Simulation summary

tetragonal NaMoSbO4F2 [P-421m] / r²SCAN+rVV10 / magnetic moment: 0.00 μ_B/atom
rhombohedral Ge3Te4 [R-3m], (10-14) surface plane / r²SCAN+rVV10 (remark: perhaps lowered by a distortion) / E_surf: 0.38 J/m²
AlB2 [P6/mmm], spin-orbit: if heavy / DFT-r2SCAN / logarithmically averaged phonon energy ħω_log: 47.4 meV / intrinsic London penetration depth from r²SCAN, with any correction for spin-orbit coupling: 26 nm / intrinsic coherence length ξ0 (r²SCAN, SOC-corrected where applicable): 535 nm / spread of the SC gap Δ(k) over the FS (r2SCAN, incl. any SOC correction): 98 % / r2SCAN λ⟨ω²⟩ with spin-orbit correction where applied: 1621 meV²
tetragonal Nb3Tc2Ru2Zn2 [I4/mmm], spin-orbit: if heavy / DFT-r2SCAN / ρ(300 K) for 8 nm × 8 nm wire (r2SCAN, SOC-corrected where applicable): 36.5 micro-ohm cm
tetragonal Th2SnN2 [I4/mmm] / r²SCAN+rVV10 / max. atomic moment: 0.08 μB / saturation magnetization: 0.02 T / absolute spin polarisation at the Fermi level: 43 %
Zn2SnS2Cl4 [P-4m2] / r²SCAN+rVV10 with independent particles and HSE06's gap, where absorption reaches 1 per μm (remark: by direct transitions alone, 0.26 eV above the indirect gap) / photon energy at which the absorption coefficient reaches 1 μm⁻¹: 2.99 eV
PbBiMnO4 [P21/c], temperature: 300 / r²SCAN+U / four-phonon contribution to the total scattering rate of heat-carrying phonons at 300 K (BTE, r2SCAN+U): 18.8 % / mean free path at which the normalized cumulative κph reaches 0.5 at 300 K in r²SCAN+U BTE calculations: 4.0 nm
triclinic Cs3RbTe3S3 [P1] / r²SCAN+rVV10 / pressure derivative of the average refractive index (dn/dP): 119.13 10⁻³ per GPa / maximum stress-optic constant C: 154.06 per TPa / maximum acousto-optic figure of merit M2 for longitudinal waves: 1182.16 10⁻¹⁵ s³/kg / largest Brillouin scattering figure of merit n⁷p²/ρv: 8403 10⁻⁹ m² s/kg
IrPSe [Pca21] / r²SCAN+rVV10 / bulk modulus B: 189 GPa
trigonal Ni2Al5Te2 [P-3m1] / r²SCAN+rVV10 / heat of formation: -0.45 eV/atom
orthorhombic W2MnB2 [Immm] / DFT-r2SCAN / mass density: 14.03 g/cm³ / cohesion energy: 6.68 eV/atom / DOS at EF: 0.458 per eV per atom
monoclinic Rb2PrInCl6 [P21/c] / DFT-HSE06 (remark: 4f levels left out) / calculated smallest valence-to-conduction band separation at the same k-point: 4.15 eV
Cu2HfSe3 [C2/m], temperature: 300 / DFT-r2SCAN / c-axis lattice thermal conductivity at 300 K from the Boltzmann transport equation with r2SCAN: 0.89 W/mK
trigonal Nd2ScInO6 [P31m] / r²SCAN+rVV10 / cell volume per atom: 14.7 Å³ per atom
cubic HgIn2S4 [Fd-3m] / r²SCAN+rVV10 / bulk modulus B: 76 GPa
orthorhombic Al4Si3O12 [Pnma] / DFT-r2SCAN / cell volume per atom: 9.9 Å³ per atom
tetragonal Li2SrPbV2O8 [P-4] / DFT-r2SCAN / calculated energy gap: 3.47 eV
monoclinic TiTaO3N [P21], (001) surface plane / DFT-r2SCAN / E_surf: 1.30 J/m²
BaPbLa2Ga2O8 [P2/m] / DFT-r2SCAN / magnetic moment: 0.00 μ_B/atom
trigonal CaMgZn4N4 [P-3m1] / DFT-r2SCAN / mass density: 5.49 g/cm³ / energy above the lowest-energy combination of other phases: 23 meV atom⁻¹ / cohesion energy: 3.31 eV/atom
orthorhombic BaYbHf2O6 [Pmn21] / DFT-r2SCAN / calculated energy gap: 0.54 eV
cubic antiperovskite Ca3GeO / r²SCAN+rVV10 / magnetic moment: 0.00 μ_B/atom
orthorhombic ZnAl2SiN4 [Pmn21] / DFT-HSE06 / calculated smallest valence-to-conduction band separation at the same k-point: 5.36 eV / mass density: 4.08 g/cm³ / energy above the lowest-energy combination of other phases: -5 meV atom⁻¹
orthorhombic Sc5As4Te [Immm], (105) surface plane / DFT-r2SCAN / E_surf: 0.66 J/m²
TiSe [P-6m2] / r²SCAN+D4 / bulk modulus B: 126 GPa
L12 Fe3Ni / revTPSS / magnetic moment: 2.07 μ_B/atom
orthorhombic HoAu [Cmcm], (110) surface plane / DFT-r2SCAN / work function Φ: 3.85 eV
cubic LiPtIn2 [Fm-3m] / r²SCAN+rVV10, from the Fermi surface / ⟨ħω_p⟩: 7.39 eV
orthorhombic V4C2P [Cmcm], spin-orbit: if heavy / anisotropic Eliashberg theory in r²SCAN / anisotropic Eliashberg Tc (r2SCAN, with any spin-orbit correction): 4.4 K
trigonal Mo5Ru [P-3m1], (21-32) surface plane / r²SCAN+rVV10 / work function Φ: 4.32 eV
LiGaN [P-3m1] / DFT-HSE06 / valence-band Nv*K* at the HSE06 level: 8.7 / minimum effective mass of holes over all directions at the HSE06 level: 0.20 m0 / mh* in the heaviest direction (HSE06): 7.80 m0 / min[E_VB1(k) − E_VB2(k)] for the top two valence bands near the VBM (HSE06): 0.88 eV / assured valence-band Fermi surface complexity factor Nv*K* from HSE06: 7.6 / assured m*_DOS,h (HSE06): 2.07 m0
monoclinic SnWO4 [C2/c] / DFT-r2SCAN / magnetic moment: 0.00 μ_B/atom